the product complex of the gas-phase ligand exchange Al(CH3CH(CH3)O)(CH3)2 + In(CH3)3 → Al(CH3)3 + In(CH3CH(CH3)O)(CH3)2, singlet by ωB97X-D3(BJ) => In-O distance (bond that the reaction forms) 2.17 Å, In-O Mayer bond order (bond that the reaction forms) 0.28
gas-phase reaction In(CH3)2(OH) + H2O → In(CH3)(OH)2 + CH4 by ωB97X-D3(BJ) => In-O distance (new bond in the first product) 1.99 Å, In-O Mayer bond order (new bond in the first product) 0.99, Hirshfeld charge on the In in the first product 0.73 e, H-C distance (new bond in the second product) 1.10 Å, H-C Mayer bond order (new bond in the second product) 1.00
first intermediate of In-O bond rupture in In(OH)2(H2O)-OIn(OH)2(H2O) (cluster representation of In2O3) by HF2⁻ and NH4⁺ in water, 3 further explicit waters, etchant at 1 mol/L, its parts already together, a path on which the metal first binds the new group; at this point: with the bond whole and a new group other than water on the metal by B3LYP-D4/C-PCM => In-O distance (bond to the leaving group) 2.134 Å, In-F distance (new bond) 2.127 Å, angle between the new bond and the bond to the leaving group 88 degrees
the third transition state in the aqueous cleavage of the In-O bond of In(OH)2(H2O)-OSi(OH)3 (a cluster model of a silicate of In) by HF with H3O⁺, 3 further explicit waters, etchant at 1 mol/L, its parts already together, a path on which the metal first binds the new group; at this point: In-O breaks by B3LYP-D4/C-PCM => In-O distance (bond to the leaving group) 2.645 Å, magnitude of the imaginary frequency 56 cm-1